DFT results

SiO2 (nitrided) on SiC (4H polytype, polar planes), model's only Si atom bonded to three N and one C in the 4H-SiC in a stack / PBEsol on HSE06 geometries (remark: atoms' shifts narrowly missed their lab check; one small model of the interface; the frozen core made Si's shifts 12% too large in test molecules) / initial-state Si 2p binding-energy shift (relative to the mean line inside the 4H-SiC) 1.24 eV